Calculated properties

[HSE06+D3(BJ)] HfZrSe2Te2 (space group C2/m), -2.4% biaxial strain in the (100) plane, other dimensions held: density of states within about 0.2 eV of the Fermi level = 0.127 states/eV per atom, energy relative to the unstrained cell = 11.51 meV/atom, mean in-plane stress, positive in tension = -2.940 GPa
[HSE06] Hf5Au (space group No. 65): formation energy = -0.08 eV/atom
[PBEsol] GaAlN2 (space group No. 123), -1% biaxial strain in the (100) plane: energy relative to the unstrained cell = 3.746 meV/atom, mean in-plane stress, positive in tension = -6.288 GPa
[PBEsol] SrPt2Hg3 (space group No. 191), on the lattice of SrPt2Zn3: density of states within about 0.2 eV of the Fermi level = 0.379 states/eV per atom
[PBEsol] MgPb2SnSe2S2 (space group P2/m) (remark: doubtful: the cell and its end members may not have kept one structure): energy of mixing from MgPb2SnS4 and MgPb2SnSe4 in the P2/m structure = 18.02 meV/atom
[r2SCAN] SnSi4C5 (space group Imm2): electron effective mass = 0.29 m_e
[HSE06] BiSbV2O8 (space group No. 3), +4.5% biaxial strain in the (100) plane: computed smallest direct gap = 3.633 eV
[PBEsol] Cd2SiS4 (space group No. 121), on the lattice of Hg2SiS4: lowest optical phonon at the zone centre (negative if imaginary) = 64.08 cm⁻¹, mean electronic relative permittivity = 5.492, long-wavelength refractive index (mean over directions) = 2.344, birefringence (extraordinary less ordinary index) = 0.014
[r2SCAN] KNaLi2Be4P4 (space group No. 12): mean electronic relative permittivity = 6.999, long-wavelength refractive index (mean over directions) = 2.646
[r2SCAN] Cs2SnBrI3 (space group No. 71): electron effective mass = 0.15 m_e
[SevenNet-l3i5 (machine-learned potential)] HfZr2Al (space group P4/mmm): shear modulus (Hill average) = 29.40 GPa, Young's modulus (Hill average) = 80.58 GPa, elastic constant C11 = 132.4 GPa, elastic constant C12 = 84.32 GPa, elastic constant C13 = 90.28 GPa, elastic constant C33 = 141.3 GPa
[PBEsol] MnAgZnIn (space group P4mm) (remark: doubtful: it relaxed to a cell whose proportions differ from the given one's by over 8%): magnetic moment = 0.70 μB/atom
[LDA] PbSiS2Se2 (space group C2) (remark: doubtful: it relaxed to a cell whose proportions differ from the given one's by over 8%): formation energy = -0.31 eV/atom
[r2SCAN] wolframite-type MgWO4 (space group No. 13), -2% biaxial strain in the (001) plane (remark: without LO-TO splitting): highest zone-center phonon = 940 cm-1 [experimental value: unstrained MgWO4 (wolframite, P2/c): highest zone-centre phonon 916.8 cm⁻¹ (highest Raman-active mode (Ag); infrared modes not listed, Raman spectroscopy)]
[r2SCAN] NbV2Zn3 (space group No. 12): mean distance from the Zn site to its 12 nearest neighbours = 2.720 Å
[PBEsol] Zn2PtO4 (space group Cmmm): shear modulus (Hill average) = 49.88 GPa, Young's modulus (Hill average) = 132.1 GPa, Poisson's ratio (Hill average) = 0.324, longitudinal speed of sound in a polycrystal = 4.856 km/s, transverse speed of sound in a polycrystal = 2.476 km/s